DFT results

* trigonal HfZr2S3Se3 [P3m1]: r2SCAN+D3(BJ) lattice constant a 3.715 Å, lattice constant c 18.06 Å, mass per unit volume 5.337 g/cm³, mean nearest-neighbour (NN) spacing 2.597 Å
* chalcopyrite silver thioaluminate, (110) biaxial strain, ε = +2.4%: r2SCAN lattice constant a 5.730 Å, lattice constant c 10.59 Å, mass per unit volume 3.806 g/cm³, mean nearest-neighbour (NN) spacing 2.343 Å, minimum first-shell distance around Ag 2.575 Å, longest Ag bond length in the first coordination shell 2.602 Å; vs expt.: unstrained AgAlS2 (chalcopyrite, I-42d): a = 5.707, c = 10.28 Å (298 K), density = 3.94 g/cm³